{"compound": "Ag₂HfS₂Se", "space_group": "C2/m, no. 12", "system": "uniaxially strained by +2% along [010], zero transverse strain", "method": "PET-OMat-S (machine-learned potential)", "strain energy per atom [meV atom⁻¹]": 2.245, "tension-positive uniaxial stress [GPa]": 1.484}
{"compound": "Mo₈Cr intermetallic", "space_group": "I4/mmm, no. 139", "system": "(001) plane strained biaxially by +2%", "method": "PET-OMAD-S (machine-learned potential)", "strain energy per atom [meV atom⁻¹]": 16.25, "average in-plane stress (tensile positive) [GPa]": 8.588}
{"compound": "magnetite (Fe3O4)", "space_group": "Fd-3m", "system": "+3% shear strain between [110] and [001]", "method": "SevenNet-0 (machine-learned potential)", "strain energy per atom [meV atom⁻¹]": -1.789, "shearing stress (τ) [GPa]": 1.045}
{"compound": "Ru₂FeAl intermetallic", "space_group": "Fm3̄m, no. 225", "system": "(110) plane strained biaxially by -0.8%", "method": "MACE-MPA-0 (machine-learned potential)", "remark": "not the ground state", "strain energy per atom [meV atom⁻¹]": 2.368, "average in-plane stress (tensile positive) [GPa]": -3.582}
{"compound": "ZrO₂ (zirconium dioxide)", "space_group": "Pca2₁, no. 29", "system": "(010) plane strained biaxially by +3%", "method": "PET-MAD-S 1.6 (machine-learned potential)", "strain energy per atom [meV atom⁻¹]": 20.34, "average in-plane stress (tensile positive) [GPa]": 8.520}
{"compound": "NiCu₆ intermetallic", "space_group": "C2/m, no. 12", "system": "uniaxially strained by +1.5% along [010], zero transverse strain", "method": "GFN1-xTB (tight binding)", "strain energy per atom [meV atom⁻¹]": 1.304, "tension-positive uniaxial stress [GPa]": 1.387}
{"compound": "Cd₂Ga₂O₅ (cadmium gallium oxide)", "space_group": "R3m, no. 160", "system": "applied [0001]–[112̄0] shear of +3.6%", "method": "r2SCAN", "strain energy per atom [meV atom⁻¹]": 1.031, "shearing stress (τ) [GPa]": 0.706}
{"compound": "SiGe3", "space_group": "P3m1", "system": "+1.5% biaxial strain in the (0001) plane", "method": "PET-MAD-S 1.6 (machine-learned potential)", "strain energy per atom [meV atom⁻¹]": 4.873, "average in-plane stress (tensile positive) [GPa]": 2.276}
{"compound": "B8 aluminum arsenide", "system": "uniaxially strained by -1% along [0001]", "method": "GFN1-xTB (tight binding)", "remark": "doubtful: it relaxed to a cell whose proportions differ from the given one's by over 8%", "strain energy per atom [meV atom⁻¹]": 0.401, "tension-positive uniaxial stress [GPa]": -1.425}
{"compound": "Zr₂Ti₂C₃ (zirconium titanium carbide)", "space_group": "C2/m, no. 12", "system": "applied [001]–[010] shear of +1.5%", "method": "PET-OMAD-S (machine-learned potential)", "strain energy per atom [meV atom⁻¹]": 1.317, "shearing stress (τ) [GPa]": 2.092}
{"compound": "CdTl₄P₄Se", "space_group": "R3m, no. 160", "system": "uniaxially strained by +3.6% along [11̄00], zero transverse strain", "method": "r2SCAN", "strain energy per atom [meV atom⁻¹]": 9.702, "tension-positive uniaxial stress [GPa]": 3.108}
{"compound": "Sn₅Pb₃Si₂ (tin lead silicide)", "space_group": "Imm2, no. 44", "system": "(010) plane strained biaxially by -4.5%", "method": "SevenNet-0 (machine-learned potential)", "remark": "doubtful: it relaxed to a cell whose proportions differ from the given one's by over 8%", "strain energy per atom [meV atom⁻¹]": 17.33, "average in-plane stress (tensile positive) [GPa]": -1.502}
{"compound": "NaInHfF₆ (sodium indium hafnium fluoride)", "space_group": "P312, no. 149", "system": "(101̄0) plane strained biaxially by +2%", "method": "r2SCAN", "strain energy per atom [meV atom⁻¹]": 0.543, "average in-plane stress (tensile positive) [GPa]": 0.511}
{"compound": "ZrRuMnAl intermetallic", "space_group": "F4̄3m, no. 216", "system": "uniaxially strained by -0.8% along [001]", "method": "PET-OMat-S (machine-learned potential)", "strain energy per atom [meV atom⁻¹]": 0.490, "tension-positive uniaxial stress [GPa]": -1.224}
{"compound": "wurtzite GeC", "space_group": "P63mc", "system": "-2.25% biaxial strain in the (0001) plane", "method": "PET-OMat-S (machine-learned potential)", "strain energy per atom [meV atom⁻¹]": 17.96, "average in-plane stress (tensile positive) [GPa]": -10.99}
{"compound": "ordered Sn₀.₆Si₀.₄", "space_group": "R3m, no. 160", "system": "uniaxially strained by +1.6% along [112̄0]", "method": "GFN1-xTB (tight binding)", "strain energy per atom [meV atom⁻¹]": 1.357, "tension-positive uniaxial stress [GPa]": 0.941}
{"compound": "Nb₂Co intermetallic", "space_group": "P3̄m1, no. 164", "system": "(0001) plane strained biaxially by -2%", "method": "PBEsol", "strain energy per atom [meV atom⁻¹]": 11.17, "average in-plane stress (tensile positive) [GPa]": -5.717}
{"compound": "MgBeZn₄S₆ (magnesium beryllium zinc sulfide)", "space_group": "Cm, no. 8", "system": "uniaxially strained by -1% along [100]", "method": "PET-OMat-S (machine-learned potential)", "strain energy per atom [meV atom⁻¹]": 0.511, "tension-positive uniaxial stress [GPa]": -0.841}
{"compound": "TiGeSe", "space_group": "P4/nmm", "system": "+1% uniaxial strain along [100], other dimensions held", "method": "CHGNet 0.3.0 (machine-learned potential)", "strain energy per atom [meV atom⁻¹]": 0.802, "tension-positive uniaxial stress [GPa]": 1.291}
{"compound": "Zn2Cd2SSeTe2", "space_group": "Amm2", "system": "-1.6% biaxial strain in the (001) plane", "method": "MACE-MPA-0+D3(BJ) (machine-learned potential)", "strain energy per atom [meV atom⁻¹]": 1.956, "average in-plane stress (tensile positive) [GPa]": -0.720}
{"compound": "stannite copper cadmium tin sulfide", "space_group": "I4̄2m, no. 121", "system": "uniaxially strained by -0.5% along [100]", "method": "vdW-DF-cx", "strain energy per atom [meV atom⁻¹]": 0.548, "tension-positive uniaxial stress [GPa]": -0.180}
{"compound": "HfZrPt₂Pd₄ intermetallic", "space_group": "P4/mmm, no. 123", "system": "(110) plane strained biaxially by +0.8%", "method": "r2SCAN", "strain energy per atom [meV atom⁻¹]": 1.855, "average in-plane stress (tensile positive) [GPa]": 2.263}
{"compound": "Cd₄Mg₃S₂Se₅", "space_group": "R3m, no. 160", "system": "(112̄0) plane strained biaxially by +2.4%", "method": "vdW-DF3-opt1", "strain energy per atom [meV atom⁻¹]": 8.935, "average in-plane stress (tensile positive) [GPa]": 2.803}
{"compound": "Li₂PbSnS₂Se₂", "space_group": "P2, no. 3", "system": "(001) plane strained biaxially by -1.5%", "method": "PET-OMat-S (machine-learned potential)", "remark": "doubtful: it relaxed to a cell whose proportions differ from the given one's by over 8%", "strain energy per atom [meV atom⁻¹]": 0.772, "average in-plane stress (tensile positive) [GPa]": -0.263}
{"compound": "tetragonal rutile tin dioxide", "system": "(100) plane strained biaxially by -2.25%", "method": "MACE-MPA-0 (machine-learned potential)", "strain energy per atom [meV atom⁻¹]": 10.13, "average in-plane stress (tensile positive) [GPa]": -5.756}
{"compound": "Al₄B₃P₃As₄", "space_group": "R3m, no. 160", "system": "uniaxially strained by +0.75% along [0001]", "method": "PBEsol", "strain energy per atom [meV atom⁻¹]": 0.651, "tension-positive uniaxial stress [GPa]": 1.579}
{"compound": "RuNi₂Cu₃ intermetallic", "space_group": "Pm, no. 6", "system": "biaxially strained by +2% in the (010) plane, cell otherwise fixed", "method": "MACE-MPA-0 (machine-learned potential)", "strain energy per atom [meV atom⁻¹]": 11.52, "average in-plane stress (tensile positive) [GPa]": 7.295}
{"compound": "GeAsSe", "space_group": "Pnna, no. 52", "system": "(001) plane strained biaxially by +0.75%", "method": "r2SCAN+D3(BJ)", "strain energy per atom [meV atom⁻¹]": 0.812, "average in-plane stress (tensile positive) [GPa]": 0.716}
{"compound": "MgCd₄S₃Te₂", "space_group": "R3m, no. 160", "system": "uniaxially strained by +3% along [0001]", "method": "MACE-MPA-0+D3(BJ) (machine-learned potential)", "strain energy per atom [meV atom⁻¹]": 4.469, "tension-positive uniaxial stress [GPa]": 1.714}
{"compound": "FeTi₂Si₂ (iron titanium silicide)", "space_group": "P4/mbm, no. 127", "system": "(100) plane strained biaxially by +0.5%", "method": "r2SCAN", "remark": "doubtful", "strain energy per atom [meV atom⁻¹]": 0.367, "average in-plane stress (tensile positive) [GPa]": 1.179}
{"compound": "PrMo₂Si₂C", "space_group": "P4/mmm, no. 123", "system": "biaxially strained by -2.25% in the (001) plane, cell otherwise fixed", "method": "MACE-MPA-0 (machine-learned potential)", "strain energy per atom [meV atom⁻¹]": 28.04, "average in-plane stress (tensile positive) [GPa]": -13.26}
{"compound": "W₅Mo₇ intermetallic", "space_group": "P2/m, no. 10", "system": "biaxially strained by +2% in the (001) plane, cell otherwise fixed", "method": "PET-OMat-S (machine-learned potential)", "strain energy per atom [meV atom⁻¹]": 23.12, "average in-plane stress (tensile positive) [GPa]": 11.08}